According to HSE06 on r2SCAN geometries, an In atom (bonded to 5 O; 3.17 Å from the defect) at interstitial H (charge -1; as a hydroxyl; nearest metals Ga at 2.3 Å, Ga at 2.5 Å, In at 2.7 Å, In at 2.9 Å and Ga at 2.9 Å) in a-InGaZnO4 obtained at a quenching rate of 3 K ps⁻¹ (remark: such values missed their lab check, which had only other elements; a learned potential made the glass; it may ionize in a larger cell; metals trap two of the electrons, and in HSE06 such forms are almost never as stable as charge +1; includes a lasting rearrangement of the glass) has a ¹¹⁵In nuclear quadrupole coupling constant (C_Q) of 350 MHz.